{"compound": "rhombohedral F₃MoNa₃O₃", "space_group": "R3", "system": "electrons", "method": "r2SCAN + spin-orbit coupling", "Seebeck coefficient at 300 K (doping 1e+18 per cm³) [μV/K]": -643, "Seebeck coefficient at 300 K (doping 1e+19 per cm³) [μV/K]": -445, "Seebeck coefficient at 300 K (doping 1e+20 per cm³) [μV/K]": -252, "Seebeck coefficient at 300 K (doping 1e+21 per cm³) [μV/K]": -88}
{"compound": "tetragonal Bi₂ILuO₄", "space_group": "P4/mmm", "system": "electrons", "method": "HSE06 + spin-orbit coupling", "Seebeck coefficient at 300 K (doping 1e+18 per cm³) [μV/K]": -329, "Seebeck coefficient at 300 K (doping 1e+19 per cm³) [μV/K]": -148, "Seebeck coefficient at 300 K (doping 1e+20 per cm³) [μV/K]": -41}